formula	space group	system	theory	electronic density of states near the Fermi level (within about 0.2 eV) [states/eV per atom]	strain energy [meV atom⁻¹]	direction-averaged in-plane stress σip (positive for tension) [GPa]
Ta3Nb2C5	Immm, #71	(010)-plane biaxial strain: +1.5%	r2SCAN meta-GGA	0.335	12.42	11.35